DFT results

crystal & symmetry & system & functional & remark & result \\
\hline
CsAgCdO₂ & C2/m, no. 12 & - & r2SCAN & - & enthalpy of formation -0.83 eV atom⁻¹ \\
NbPt2Zn3 & P4/mmm & - & HSE12s & - & calculated bandgap 0.00 eV \\
InSb₃STe₂Se₃ & Cm, no. 8 & - & r2SCAN+D3(BJ) & - & enthalpy of formation -0.33 eV atom⁻¹ \\
NaAlAsH & P6₃mc, no. 186 & at 12 GPa & HLE16 & - & calculated bandgap 2.64 eV \\
nickel monogermanide (NiGe) & P2₁3, no. 198 & on the lattice of NiSi & r2SCAN & - & mean nearest-neighbour distance 2.339 Å; ⟨dNN⟩ (Ge site, 7-fold coordination) 2.392 Å \\
Mo4CoSi & I422 & - & r2SCAN & - & enthalpy of formation -0.13 eV atom⁻¹ \\
SrAg₂Se₂ & P3̄m1, no. 164 & - & vdW-DF2 & - & bulk modulus 41 GPa \\
Sr₂Pd₃Ge & R3̄m, no. 166 & - & HSEsol & - & softest optical mode frequency at q = 0 (negative if unstable) 82.37 cm⁻¹ \\
Au3Cu & I4/mmm & -1.2% biaxial strain in the (100) plane & EAM (force field) & without LO-TO splitting & top zone-centre optical mode 173 cm⁻¹ \\
Rb3CuI2 & Immm & +0.5% biaxial strain in the (001) plane & PBEsol & - & strain energy per atom 0.099 meV per atom; half-trace of the in-plane stress tensor (compression negative) 0.085 GPa \\
BeHg₃TeS₃ & R3m, no. 160 & - & GAM & doubtful: this method may have relaxed the cell to another structure than the given one & volume 28.1 Å³ per atom \\
A15 V₃Ge & Pm3̄n, no. 223 & -1% uniaxial strain along [001] & PBEsol & without LO-TO splitting & top zone-centre optical mode 290 cm⁻¹ \\
Mg3ZnS2Te2 & C2 & - & PBEsol & - & average ε∞ 5.649; orientationally averaged refractive index in the long-wavelength limit 2.377 \\
Hg₄BeSe₄Te & Imm2, no. 44 & - & MACE-MPA-0 (machine-learned potential) & - & volume 29.0 Å³ per atom \\
WAl₂ & Cmcm, no. 63 & - & LDA & doubtful: it includes the strain energy of another functional's geometry & enthalpy of formation -0.10 eV atom⁻¹ \\
thallium bismuth diselenide (TlBiSe₂) & R3m, no. 160 & - & HSE06 & - & unit-cell edge length a 4.227 Å; c 23.68 Å; volumetric mass density 7.770 g/cm³; mean nearest-neighbour distance 3.005 Å \\
Al₃BP₃As & Pmm2, no. 25 & +1.5% biaxial strain in the (001) plane & r2SCAN & - & unit-cell edge length a 3.766 Å; lattice constant b 7.634 Å; c 5.278 Å; volumetric mass density 2.841 g/cm³; mean nearest-neighbour distance 2.221 Å; shortest As nearest-neighbour distance 2.404 Å \\
Ti6In2N & P4/mmm & - & MACE-MPA-0 (machine-learned potential) & - & softest optical mode frequency at q = 0 (negative if unstable) 103.4 cm⁻¹ \\
ordered IrAsTe₀.₂₅Se₀.₇₅ & R3, no. 146 & - & PET-OMAD-S (machine-learned potential) & - & enthalpy of formation -0.48 eV atom⁻¹ \\
YScSi₂ & Amm2, no. 38 & on the lattice of YScGe2 & PBEsol & without LO-TO splitting & top zone-centre optical mode 338 cm⁻¹ \\
La2TaVO8 & I-4m2 & - & WC & doubtful: it includes the strain energy of another functional's geometry & enthalpy of formation -3.13 eV atom⁻¹ \\
ordered Mg₀.₅Cd₀.₂₅Zn₀.₂₅S & R3m, no. 160 & - & MS0 & - & average electron effective mass 0.23 m_0 \\
TiTaMoRu3 & P3m1 & - & SOGGA & - & volume 14.6 Å³ per atom \\
AlGa2AsO7 & Cm & on the lattice of AlGa2PO7 & HSE06 & - & calculated bandgap 5.40 eV \\